First-principles data

r2SCAN gives Ba2BiO4 (space group I4/mmm) a shear modulus of 48 GPa and a Young's modulus of 123 GPa.

r2SCAN+rVV10 gives Zn3In2Te6 (space group R3) a formation energy of -0.48 eV per atom.

HSE06 predicts that monoclinic Ag2CdSnTe3S (space group #8) has a calculated band gap of 0.64 eV.

r2SCAN predicts that hexagonal ScRuGe (space group #189) has a formation energy of -0.85 eV per atom.

Boltzmann equation in r2SCAN+rVV10 predicts that Cu2Al2TeSe3 (space group C2) has a share of the lattice thermal conductivity that is tunnelling between modes at 300 K by the Boltzmann equation in r2SCAN of 1.38 %, a ratio of the best direction's lattice thermal conductivity to the worst's at 300 K by the Boltzmann equation in r2SCAN of 1.10, a lattice thermal conductivity in its worst direction at 300 K by the Boltzmann equation in r2SCAN of 6.01 W/(m K), a mean width of the phonons, as a share of their frequency, in r2SCAN with dispersion forces at 300 K of 1.5 % and a mean lattice thermal conductivity at 300 K by the Boltzmann equation in r2SCAN of 6.29 W/(m K).

r2SCANh predicts that monoclinic BaGe2O5 (space group #15) has a formation energy of -2.17 eV per atom.

r2SCAN predicts that rhombohedral Li3FeF6 (space group #148) (remark: with a line 87% as strong at 137 cm⁻¹) has a strongest infrared line of 475 cm⁻¹.

r2SCANh gives orthorhombic LiBiO3 (space group #56) a static dielectric constant of 14.6.